Task: estimate the DFT (r2SCAN) result for NbCu intermetallic (space group P6_3/mmc).
Answer: intraband plasma frequency ωp (isotropic average) 2.796 eV, ħω_p,ab 2.842 eV, c-axis Drude plasma frequency 2.701 eV, orientation-averaged ρλ product 26.26 10⁻¹⁶ Ω m², in-plane ρ0 × λ (⊥ c) 25.60 10⁻¹⁶ Ω m² and ρλ along the c-axis 27.69 10⁻¹⁶ Ω m²

Q: What does DFT (PBEsol) give for the yttrium titanium germanide YTiGe (space group P4/nmm)?
A: The intraband plasma frequency ωp (isotropic average) is 2.504 eV, the ħω_p,ab is 2.820 eV, the c-axis Drude plasma frequency is 1.706 eV, the orientation-averaged ρλ product is 19.06 10⁻¹⁶ Ω m², the in-plane ρ0 × λ (⊥ c) is 15.19 10⁻¹⁶ Ω m² and the ρλ along the c-axis is 38.87 10⁻¹⁶ Ω m².

Q: What does DFT (r2SCAN) give for the vanadium carbide V2C (space group P-3m1) (remark: doubtful)?
A: The intraband plasma frequency ωp (isotropic average) is 2.700 eV, the ħω_p,ab is 2.675 eV, the c-axis Drude plasma frequency is 2.748 eV, the orientation-averaged ρλ product is 22.02 10⁻¹⁶ Ω m², the in-plane ρ0 × λ (⊥ c) is 22.45 10⁻¹⁶ Ω m² and the ρλ along the c-axis is 21.19 10⁻¹⁶ Ω m².

Task: estimate the DFT (r2SCAN) result for TiNbMo2 intermetallic (space group Fm-3m).
Answer: intraband plasma frequency ωp (isotropic average) 7.757 eV, orientation-averaged ρλ product 5.206 10⁻¹⁶ Ω m², Poisson's ratio νH in the Hill approximation 0.418, longitudinal wave speed cL in a polycrystal 5.380 km/s, shear sound speed (polycrystalline) 2.021 km/s and Debye characteristic temperature from elastic data 270.0 K